First-principles data

r2SCAN+rVV10 gives AuP₅Sb₄ (P1, No. 1) a mean atomic volume of 24.7 A^3/atom.